Formula, System, Method, Remark, "Strain-induced change in formation energy of the defect in charge state +1 with the Fermi level at the valence band maximum, most favourable orientation, (001) biaxial strain of -2% [meV]", "Strain-induced change in formation energy of the defect in charge state +1 with the Fermi level at the valence band maximum, most favourable orientation, (001) biaxial strain of +2% [meV]", "ΔE_form (-1% strain, uniaxial stress ∥ [110], q = +1, EF at VBM, most stable orientation) [meV]"
zinc blende BN, "nearest-neighbor C(N)–C(N) pair, ground-state configuration in each charge state", HSE06, a charge isn't stable at this strain; not checked against measurements, 251, -294, 5